Simulation summary

NaAcSbH [P$\bar{6}$m2], [0001] axis strained uniaxially by +2% | DFT-HSE06 (remark: without LO-TO splitting) | top zone-centre optical mode: 806 cm^-1
NiInCu$_{2}$ [I$\bar{4}$m2] | MACE-MPA-0 (machine-learned potential) | lowest Γ-point phonon frequency excluding acoustic modes (imaginary reported as negative): 114.3 cm^-1